At the r2SCAN meta-GGA level, interstitial H near the interface of amorphous La2O3 on amorphous SiO2 (3.5 Å into the amorphous SiO2 from interface 2, bonded to 1 O at charge +1, bonded to 1 Si at charge -1) (remark: one site in one model; includes a wider rearrangement of the stack; its depth differs with its charge; the same calculation in HSE06 missed its lab check) shows a +1/-1 trap level above the valence band edge of amorphous La$_{2}$O$_{3}$ of 2.46 eV.